DFT results

ScPt$_3$(100) (Pm$\bar{3}$m)/potassium fluoride (100) (Fm$\bar{3}$m) stack by r2SCAN+rVV10 => minimum atom–atom distance between film and substrate 2.04 Å, dipole potential step across the interface 3.39 eV
pentatungsten trisilicide (100) (I4/mcm)/tantalum(110) (Im$\bar{3}$m) stack by r2SCAN+rVV10 => work of separation 3.66 J m-2, minimum atom–atom distance between film and substrate 2.49 Å, work function of W$_5$Si$_3$ minus that of Ta -0.646 eV
terbium arsenide (100) (Fm$\bar{3}$m)/BaCu$_2$Se$_2$(100) (Pnma) stack by r2SCAN+rVV10 (remark: this method failed a lab check: work of separation) => work of separation 1.36 J m-2
CuAu$_3$(110) (Pm$\bar{3}$m)/calcium magnesium nitride (10$\bar{1}$1) (P$\bar{3}$m1) stack, lattice match 2 by r2SCAN+rVV10 (remark: this method failed a lab check: work of separation) => work of separation 1.60 J m-2
iron disulfide (100) (Pa$\bar{3}$)/germanium(100) (Fd$\bar{3}$m) stack by r2SCAN+rVV10 => work of separation 1.34 J m-2, minimum atom–atom distance between film and substrate 2.40 Å, dipole potential step across the interface 0.362 eV
GeLiS$_2$ (space group P$\bar{1}$) by r²SCAN => shear modulus 11 GPa, Young's modulus of elasticity 29 GPa
InSiTe$_3$(0001) (P$\bar{3}$1m) on top of zirconium germanate (112) (I4$_1$/a) by r2SCAN+rVV10 with HSE06 band edges => valence band step from ZrGeO$_4$ to InSiTe$_3$ 3.24 eV, conduction band step from ZrGeO$_4$ to InSiTe$_3$ -1.71 eV
LaPd$_3$(110) (Pm$\bar{3}$m)/lithium cobalt oxide (10$\bar{1}$4) (R$\bar{3}$m) stack by r2SCAN+rVV10 (remark: this method failed a lab check: work of separation) => work of separation 1.83 J m-2